Calculations on an O-site vacancy (V_{O}) in Ti₃O₃N₂ (Cm) (crystallographic site 2a located at 0.91, 0, 0.56) with r2SCAN with HSE06 band edges (remark: further charges may be stable) yield a number of unpaired electrons per defect of charge +2 of 0.00 and a number of unpaired electrons per defect of charge +1 of 1. With r2SCAN with HSE06 band edges, we obtain for a Zn-site vacancy (V_{Zn}) in Zn₃(AsO₄)₂ (P2₁/c) (crystallographic site 4e, x/a = 0.02, y/b = 0.14, z/c = 0.61) a number of unpaired electrons per defect of charge +2 of 0.00, a number of unpaired electrons per defect of charge 0 of 0.00, a number of unpaired electrons per defect of charge -1 of 1 and a number of unpaired electrons per defect of charge -2 of 0.00.